First-principles data

Calculations on GaS monolayer, free-standing, with one top-side S point vacancy and one Re atom (where it lands from below) with r2SCAN+rVV10 (remark: this method missed its lab check) yield a height above the sheet's mid-plane of -4.08 Å.
With r2SCAN+rVV10, we obtain for one yttrium atom on free-standing monolayer 1H-MoSe2 with a vacancy of one molybdenum and three of its selenium neighbours (cut from the upper face) (at its deepest site) a height above the sheet's mid-plane of 0.47 Å, a Bader charge of Y of 1.66 e, a Hirshfeld moment of Y of 0.08 μB, a net spin moment of 1 μB, a shortest Y-Se distance of 2.84 Å and a shortest Y-Mo distance of 3.31 Å.